First-principles data

Task: estimate the DFT-PBEsol result for PdNiTe2Se2 (P2) (2 + 2 superlattice).
Answer: density of states within about 0.4 eV of the Fermi energy 0.487 states/eV per atom

Task: estimate the DFT-PBE result for CHf₂N (No. 123) ((1,1) superlattice).
Answer: density of states within about 0.4 eV of the Fermi energy 0.224 states/eV per atom

Task: estimate the DFT (LDA) result for A15 AuNb₃.
Answer: density of states within about 0.4 eV of the Fermi energy 1.144 states/eV per atom

Task: estimate the WC result for B₄CoFe₂Ni (No. 25) ((1,1) superlattice) (remark: doubtful: the average over energy may be far from the value at the Fermi level itself, and can even change the other way).
Answer: density of states within about 0.4 eV of the Fermi energy 0.498 states/eV per atom and spin polarisation of the electronic states near the Fermi level -9.09 %

Q: What does RPBE give for In2MnAlO6 (P-3m1) (2 + 2 superlattice)?
A: The density of states within about 0.4 eV of the Fermi energy is 0.088 states/eV per atom, the spin polarisation of the electronic states near the Fermi level is 0.63 % and the highest spin moment of any atom is 3.382 μB.

Task: estimate the MS2 result for Nb₂PS₂Sb (No. 8) (remark: doubtful: the average over energy may be far from the value at the Fermi level itself, and can even change the other way).
Answer: density of states within about 0.4 eV of the Fermi energy 0.384 states/eV per atom

Q: What does DFT-PBEsol give for TaTiNb2Re4 (P2/m) (1 + 1 superlattice)?
A: The density of states within about 0.4 eV of the Fermi energy is 0.555 states/eV per atom.

Q: What does DFT (LDA) give for hafnium nitride (HfN) (No. 194)?
A: The density of states within about 0.4 eV of the Fermi energy is 0.270 states/eV per atom.

Q: What does r2SCAN+D4 give for Mg₂SSeTe₂Zn₂ (No. 99) ((1,1) superlattice)?
A: The density of states within about 0.4 eV of the Fermi energy is 0.096 states/eV per atom.

Task: estimate the DFT-PBE result for GeMoSiTi (No. 187) ((2,2) superlattice).
Answer: density of states within about 0.4 eV of the Fermi energy 0.619 states/eV per atom

Q: What does DFT-r2SCAN give for CoPd₃SSeTe₂ (No. 156) ((1,1) superlattice)?
A: The density of states within about 0.4 eV of the Fermi energy is 0.608 states/eV per atom.

Q: What does DFT-PBE give for PtNiSi2 (Pmn21)?
A: The density of states within about 0.4 eV of the Fermi energy is 0.272 states/eV per atom.